DFT results

Crystal & Case & Theory & Remark & Standard-state Gibbs free energy change (25 °C) [kJ mol⁻¹] \\
\hline
aqueous conversion of [Te(C3H3O4)(OH)3] (seesaw, singlet, ligand bound by 1 carboxyl O, protonated at carboxyl O) to [Te(C3H3O4)(OH)3(H2O)] (square pyramidal, singlet, ligand bound by 1 carboxyl O, protonated at carboxyl O) & balanced by liquid water; ligand, in any protonation state: malonate & PBE0-D3(BJ)/SMD//B3LYP-D4 with no outer waters & not checked against measurements & 20.1 \\